compound, space group, system, theory, result
tetragonal ordered Li2S0.5Se0.5, #123, "nitrogen on the sulfur site (N_S), 1 of 4 replaced", DFT-r2SCAN, substitution energy 4.9 eV
tetragonal Nb2RhCo, #123, "(110) surface, d_slab = 5.9 Å", DFT-r2SCAN, ⟨dNN⟩ 2.599 Å; vertical distance between the film's topmost and bottommost nuclei 3.960 Å; shortest interatomic distance d_min 2.559 Å
hexagonal YPd2Sn, #194, -, HISS, electronic DOS in a window of about ±0.2 eV centered on the Fermi energy 0.366 states/eV per atom
rhombohedral Mg2Ti3AlS8, #166, "neutral magnesium-on-titanium antisite (Mg_Ti), 28-atom supercell, referenced to the pure elements", DFT-r2SCAN, E_f 0.1 eV